Crystal, Symmetry, System, Theory, Remark, Volume [Å³/atom]
Zn2CdPbO4, P4mm, -, rev-vdW-DF2, doubtful, 15.3
TiTaRuCu, F-43m, pressure: 4 GPa, DFT-PBE, -, 14.9